Q: What does rev-vdW-DF2 give for the transition state for diffusion of P into the Si/Ti-terminated C54-TiSi2(131) surface (axes a < b < c, 1.4 P atoms/nm², between its most stable site on the surface and that up to 2.15 Å deep) (remark: the saddle leads to a state with a displaced host atom)?
A: The P height above the topmost atoms of the clean surface is -1.05 Å, the distance between P and the closest Si atom is 2.28 Å, the distance between P and the closest Ti atom is 2.28 Å and the net Bader charge of P is -1.41 e.